Calculated properties

| Compound | Space group | System | Functional | Remark | Result |
|---|---|---|---|---|---|
| FeCoGe4(110) slab | Cmmm | Ge-terminated, with Fe beneath | DFT-r2SCAN | - | work function 4.46 eV |
| scheelite-type BaWO4 | I41/a | (101) surface, ending in Ba over O, from the bulk band edges | DFT-r2SCAN | - | ionization potential 5.91 eV |
| HoPd2Sn | Fm-3m | (111) surface, ending in Pd over Sn | DFT-r2SCAN | - | work function 4.42 eV |
| Nb2PtTe6 | C2/m | - | r²SCAN+rVV10 | - | exfoliation energy 22.9 meV/Å²; exfoliation energy 92 meV/atom; layer states at Fermi level 0.21 per eV per atom; layer band overlap 0.60 eV; layer work function 4.79 eV |
| Sr3CaSn4O12(010) slab | Pm | terminated by 2 O, with 2 Sn beneath, from the bulk band edges | DFT-HSE06 | - | ionization potential 7.02 eV |
| Mg2Ge3O8 | C2/m | Li on Mg's site, in the growth that favours it most | r²SCAN with HSE06 band edges | further charges may be stable | formation energy with Fermi level in mid gap 0.60 eV |
| Ba2MgB6O12 | R-3 | Be_B | r²SCAN with HSE06 band edges | further charges may be stable | zero phonon line (electron capture at charge 0) 5.49 eV; relaxation energy (electron capture at charge 0) 1.15 eV; mean phonon energy (electron capture at charge 0) 80 meV; lower bound on the Huang Rhys factor (electron capture at charge 0) 14.3; classical barrier to nonradiative capture (electron capture at charge 0) 4.11 eV; emission peak if radiative (electron capture at charge 0) 4.34 eV |
| NaAu2(100) slab | Fd-3m | terminated by a half-occupied layer of Au, with Na beneath | DFT-r2SCAN | - | surface energy 0.76 J/m² |
| ordered CdSe0.75S0.25 | Pmn2_1 | S_Cd, position 2a, x/a = 0, y/b = 0.83, z/c = 0.48 | r²SCAN+rVV10 with HSE06 band edges | further charges may be stable | zero phonon line (electron capture at charge +1) 1.23 eV; relaxation energy (electron capture at charge +1) 0.46 eV; mean phonon energy (electron capture at charge +1) 25 meV; classical barrier to nonradiative capture (electron capture at charge +1) 0.32 eV; emission peak if radiative (electron capture at charge +1) 0.77 eV; emission width at 300 K (electron capture at charge +1) 0.38 eV |
| SrAs2O6(10-10) slab | P-31m | terminated by a half-occupied layer of SrO2, with As beneath, from the bulk band edges | DFT-HSE06 | - | ionization potential 7.88 eV |
| OI-hafnium oxide | - | Ta_Hf | DFT-HSE06 | - | transition level above valence band (+1/0) 4.63 eV; transition level below conduction band (+1/0) 1.34 eV; transition level above valence band (0/-1) 5.15 eV; transition level below conduction band (0/-1) 0.82 eV |
| FeCr2Se4(110) slab | C2/m | terminated by a half-occupied layer of Fe, with Se beneath, from the bulk band edges | DFT-r2SCAN | - | ionization potential 5.49 eV |